First-principles data

Ba4 Br1 I1 Se2 (P2/m, #10), neutral interstitial H, 32-atom cell, from the pure elements by r²SCAN+SOC (remark: doubtful: it includes the strain energy of another functional's geometry) -> E<sub>form</sub> -0.61 eV
Ba3 Fe2 O9 Pb1 (P-3m1, #164), neutral Pb on the Fe site, 30-atom cell, from the pure elements by r2SCAN meta-GGA -> E<sub>form</sub> 1.94 eV
ordered Ga<sub>0.125</sub>Al<sub>0.875</sub>N (Amm2, #38), neutral Al-site vacancy (site 3 of 5), 48-atom cell, from the pure elements by PET-OMat-S (machine-learned potential) -> E<sub>form</sub> 7.40 eV
In1 Mn1 S3 Ti1 (Cmcm, #63), neutral native In interstitial, 36-atom cell, from the pure elements by PET-OMat-S (machine-learned potential) (remark: not the ground state) -> E<sub>form</sub> 1.84 eV